Simulation summary

According to HSE06-D3(BJ)//r2SCAN+rVV10, the etch step (*O)SiF3 + HF(g) → *OH + SiF4(g) (HF breaking the last Si-O back bond; once the site has reacted with 1 HF) on hydroxylated low-quartz SiO2(0001) with 9.7 geminal Si-OH per nm² (1.44 nm² cell) (remark: not checked against measurements) has an E_ads before reaction (negative = bound) of -0.48 eV, a reaction energy from the separated reactants to the separated products of -0.24 eV, an energy of reaction from the isolated reactants to the adsorbed products, without desorption of -0.47 eV and a reaction energy of the product desorption step of 0.23 eV.
According to HSE06 hybrid DFT, three-coordinated Si bonded to one Ge, one O and one Si near the interface of HfO2/SiO2 on Si0.75Ge0.25(001) biaxially strained to Si (0.6 Å into the Si0.75Ge0.25 from interface 1, the upper (001) face of Si0.75Ge0.25 against SiO2, total charge 0, reaction: Si-H + H′2 → Si-H′ + HH′) (remark: one path at one site in one model; an end point may not be fully relaxed; more than one step, with one saddle converged; this method missed its lab check) has an activation energy of the forward reaction of 1.85 eV and a backward barrier of 2.09 eV.
According to HSE06 hybrid DFT, interstitial H next to interstitial O in beta-Si3N4 in P63/m (charge 0, spin 1/2, about C1 symmetry, nucleus: Si with 4 N at 1.71 to 1.75 Å, 2.94 Å from the atom with the most spin) (remark: this charge is never the stable one; the isotropic part lacks core polarization) has a ²⁹Si principal hyperfine coupling constant (smallest in magnitude) of 7.68 MHz, an intermediate-magnitude principal value of the ²⁹Si hyperfine tensor of 10.0 MHz and a largest-magnitude principal value of the ²⁹Si hyperfine tensor of 10.1 MHz.
At the ωB97X-D3(BJ) level, gaseous InCl(NMe3)⁻ (doublet, anion of: chloro(trimethylamine)indium) shows an energy of zero-point vibrations of 3.343 eV.
According to PBEsol on r2SCAN+rVV10 geometries, an antipolar o-Hf0.5Zr0.5O2 (211) film (Pbca, freestanding, 5 cation layers thick) (indexed on a 10.0 × 5.2 × 5.1 Å cell, Hf and Zr in alternate planes, with 8 H2O taken up on each face per 90 Å² cell) (remark: not checked against measurements) has an energy measured from the monoclinic (P21/c) bulk and a reservoir of free H2O at 0 K of -57.6 meV per cation and a parent bulk phase energy with the monoclinic (P21/c) bulk set to zero of 40.9 meV per cation.
At the scalar-relativistic CCSD(T) level, an isolated neutral In–Os atom pair (lowest electronic state found, relative to the separate atoms) (remark: not checked against measurements; lacks spin-orbit coupling, which matters here) shows an interaction energy at a separation of 2.2 Å of -0.679 eV and an interaction energy at a separation of 2.4 Å of -1.815 eV.
According to r2SCAN+rVV10, a ferroelectric Pca2_1 Hf0.5Zr0.5O2(001) film sandwiched between W(110) electrodes under short-circuit conditions (8 cation planes thick, ordered alloy, bcc W strained to fit the film, abrupt single-domain model, polarization counted from cubic fluorite, with 1/6 O added for each outermost cation at its top interface, at the bottom electrode) (remark: this method missed its lab check; includes any change in the interface's bonding) has an electron barrier change ΔΦ_n upon polarization switching (away from the electrode minus toward it) of -0.27 eV, a change in electron barrier height on polarisation reversal (away from the electrode minus towards it, rescaled to a thick film) of -0.25 eV and a λ_eff of the electrode/film interface of -0.020 Å.
At the r2SCAN-D4//ωB97X-D3(BJ) level, dissociative ionization of gas-phase PbO2 by electron impact to give PbO⁺ + O + 2e⁻ (remark: not checked against measurements) shows a thermochemical threshold at 0 K of 10.99 eV.
According to r2SCAN+rVV10, one Ni atom on a substrate-free 1T-PtS2 single layer with an isolated S vacancy in the upper atomic plane of S (where it lands from below) has a QTAIM charge of Ni of 0.70 e, a Hirshfeld spin population of Ni, N↑ − N↓ of 1.20 Bohr magnetons, a net spin magnetization of 2 Bohr magnetons, a shortest Ni–S distance d_min of 2.15 Å and a shortest Ni–Pt distance d_min of 2.44 Å.
According to scalar-relativistic ωB97M-V, an isolated neutral Al–Ca atom pair (lowest electronic state found, head-on collision, by centre-of-mass energy) (remark: not checked against measurements) has an apsis of the collision at 1 eV of 2.319 Å, an apsis of the collision at 3 eV of 1.999 Å, an apsis of the collision at 10 eV of 1.579 Å, an apsis of the collision at 30 eV of 1.252 Å, an apsis of the collision at 100 eV of 0.941 Å and an apsis of the collision at 300 eV of 0.647 Å.
According to rev-vdW-DF2, AlH(CH3)2Cl on Al-terminated RuAl(100) has a net Bader charge of the adsorbate of -1.14 e, an adsorbate-induced work function change, one adsorbate per 1.07 nm² of 0.41 eV and a highest adsorbate normal-mode frequency (harmonic approximation) of 3009 cm-1.
According to r2SCAN+rVV10, the reaction NH2* + H* → NH3(g) (recombinative desorption) at two neighbouring top atoms (Ga-NH2 and Ga-H) on otherwise H-passivated GaN(0001) slab in which one In replaces the nearest like top-layer atom not bonded to the reactive site (H on three top atoms in four, 1.05 nm² cell) has a change in activation barrier due to zero-point energy of -0.04 eV and a zero-point energy correction to the reaction energy to the separated products of 0.02 eV.